Simulation summary

monoclinic V2Ru3Ir3 (space group #6), neutral vanadium-on-Ru antisite defect (site 1 of 3), 32-site supercell, all Δμ = 0 relative to the elemental phases by PBEsol => formation enthalpy -0.47 eV